Simulation summary

When GeO2 (P3221) is measured, the band gap is 6.6 eV (hexagonal, quartz type). We ran HSE06@PBE on α-quartz GeO2 and found that its calculated band gap is 5.29 eV.